Simulation summary

## PtSnSe4 (space group C2/m)
r2SCAN+rVV10 shifted to the HSE06 gap results
589 nm refractive index for polarization 31° off the c-axis: 4.66
RI at 589 nm (along b): 4.67
refractive index at 589 nm for light polarized at 42° to a: 4.94

## CaPa(PO4)2 (space group P-1)
r2SCAN shifted to the HSE06 gap results
589 nm refractive index for polarization 17° off the c-axis: 1.77
589 nm refractive index along an indicatrix axis inclined at 19° to b: 1.78
refractive index at 589 nm for light polarized at 6° to a: 1.80

## CsTi(SO4)2 (space group P-1)
r2SCAN+U shifted to the HSE06 gap results
589 nm refractive index for polarization 45° off the c-axis: 1.64
refractive index at 589 nm for light polarized at 50° to a: 1.64
589 nm refractive index along an indicatrix axis inclined at 31° to b: 1.66

## Ca2VO4 (space group P2_1/c)
r2SCAN+U shifted to the HSE06 gap results
589 nm refractive index for polarization 13° off the c-axis: 1.90
refractive index at 589 nm for light polarized at 37° to a: 1.98
RI at 589 nm (along b): 2.01

## C36H34CoN2O6 (space group P-1)
r2SCAN+rVV10 shifted to the HSE06 gap results
589 nm refractive index along an indicatrix axis inclined at 26° to b: 1.63
589 nm refractive index for polarization 53° off the c-axis: 1.88
589 nm refractive index for polarization 38° off the c-axis: 2.04

## IrF4 (space group Cmce)
r2SCAN+rVV10 shifted to the HSE06 gap results
refractive index na at 589 nm: 2.38
RI at 589 nm (along b): 1.84
nc(589 nm): 1.89

## Mg2Cr2O7 (space group P-1)
r2SCAN+U shifted to the HSE06 gap results
refractive index at 589 nm for light polarized at 44° to a: 2.12
589 nm refractive index for polarization 44° off the c-axis: 2.27
589 nm refractive index along an indicatrix axis inclined at 41° to b: 2.52

## Ag3BiS3 (space group R3c)
r2SCAN shifted to the HSE06 gap results
ordinary refractive index at 589 nm: 3.29
nc(589 nm): 3.18

## C9H18N2O4 (space group P2_1)
r2SCAN+rVV10 shifted to the HSE06 gap results
RI at 589 nm (along b): 1.55
589 nm refractive index for polarization 40° off the c-axis: 1.56
refractive index at 589 nm for light polarized at 34° to a: 1.60

## Cs3Pb2Cl7 (space group I4/mmm)
r2SCAN+rVV10 shifted to the HSE06 gap results
ordinary refractive index at 589 nm: 1.93
nc(589 nm): 1.88

## In2SnO5 (space group Cmcm)
r2SCAN shifted to the HSE06 gap results
refractive index na at 589 nm: 1.92
RI at 589 nm (along b): 1.95
nc(589 nm): 1.96

## CuIn2S3Cl (space group R-3m)
r2SCAN shifted to the HSE06 gap results
ordinary refractive index at 589 nm: 2.78
nc(589 nm): 2.60

## ZnSnP4O12 (space group C2/c)
r2SCAN shifted to the HSE06 gap results
589 nm refractive index for polarization 4° off the c-axis: 1.72
RI at 589 nm (along b): 1.74
n(589 nm) nearly ⊥ bc: 1.77

## Ba2SrCo2O6 (space group R-3m)
r2SCAN+U shifted to the HSE06 gap results
ordinary refractive index at 589 nm: 2.05
nc(589 nm): 1.81

## Ag2SiS3 (space group P21/c)
r2SCAN shifted to the HSE06 gap results
589 nm refractive index for polarization 4° off the c-axis: 2.48
RI at 589 nm (along b): 2.53
n(589 nm) nearly ⊥ bc: 2.54

## FrV(SO4)2 (space group P-3)
r2SCAN+U shifted to the HSE06 gap results
ordinary refractive index at 589 nm: 1.68
nc(589 nm): 1.66

## Na2Sc(CO3)(PO4) (space group P2_1/m)
r2SCAN shifted to the HSE06 gap results
RI at 589 nm (along b): 1.54
n(589 nm) nearly ⊥ bc: 1.58
589 nm refractive index for polarization 8° off the c-axis: 1.63

## NbV3O10 (space group P-4m2)
r2SCAN+rVV10 shifted to the HSE06 gap results
ordinary refractive index at 589 nm: 2.46
nc(589 nm): 2.23

## BaTb2ZnO5 (space group Pnma)
r2SCAN shifted to the HSE06 gap results
refractive index na at 589 nm: 2.04
RI at 589 nm (along b): 2.02
nc(589 nm): 2.02

## Ag3VS4 (space group Pmn21)
r2SCAN shifted to the HSE06 gap results
refractive index na at 589 nm: 3.64
RI at 589 nm (along b): 3.33
nc(589 nm): 4.40

## KNa3WO5 (space group C2/m)
r2SCAN shifted to the HSE06 gap results
RI at 589 nm (along b): 1.73
refractive index along c* at a wavelength of 589 nm: 1.75
refractive index na at 589 nm: 1.86

## HgZnSe2 (space group Pna21)
r2SCAN+rVV10 shifted to the HSE06 gap results
refractive index na at 589 nm: 2.86
RI at 589 nm (along b): 2.92
nc(589 nm): 2.94

## Li2BaGeTeSe3 (space group Cm)
r2SCAN+rVV10 shifted to the HSE06 gap results
refractive index at 589 nm for light polarized at 11° to a: 2.54
RI at 589 nm (along b): 2.55
589 nm refractive index for polarization 50° off the c-axis: 2.64

## RaZnPH (space group P3m1)
r2SCAN shifted to the HSE06 gap results
ordinary refractive index at 589 nm: 3.50
nc(589 nm): 2.96